According to LAK, MgSn2CdS4 [Cmmm] (at 2 GPa) has a mean density of states in a window of roughly ±0.2 eV centred on EF of 0.112 states/eV per atom. According to LDA (VWN), tungsten platinum sulfide (WPtS4) [P-6m2, #187] has a mean density of states in a window of roughly ±0.2 eV centred on EF of 0.532 states/eV per atom. At the LDA level, SnMoSSe3 [P3m1] shows a mean density of states in a window of roughly ±0.2 eV centred on EF of 0.382 states/eV per atom. At the LAK level, titanium iridium oxide (TiIrO3) [R3, #146] shows a mean density of states in a window of roughly ±0.2 eV centred on EF of 0.695 states/eV per atom and a largest local magnetic moment (spin contribution) of 0.542 μ_B.